First-principles data

gaseous Co(SiH3)(CO)2, name: dicarbonyl(silyl)cobalt by ωB97M-V//ωB97X-D3(BJ) (remark: a ground state's spin is unsure; spin-contaminated) → Si 3s share of the orbital emptied by vertical ionization 5 %, share of the orbital emptied by vertical ionization that lies outside the free atoms' occupied shells 7 %, root-mean-square radius of the orbital emptied by vertical ionization 1.9 Å
alpha-germanium(II) selenide, Ru_Ge center by r²SCAN+rVV10 (remark: this charge state isn't settled) → distance from the Ru atom to its nearest neighbour, Ge (charge -2) 2.40 Å, displacement of the Ru atom from the lattice site (charge -2) 1.01 Å